{"formula": "third TS in the Sn-O bond-breaking reaction between HF₂⁻(aq) and the SnO₂ model cluster Sn(OH)₃-OSn(OH)₃", "case": "2 further explicit waters, etchant at 1 mol/L, a path on which the metal first binds the new group; at this point: Sn-O breaks", "xc": "B3LYP-D4/C-PCM", "Sn–O(leaving group) distance [Å]": 3.118, "magnitude of the imaginary frequency ν‡ [cm^-1]": 59}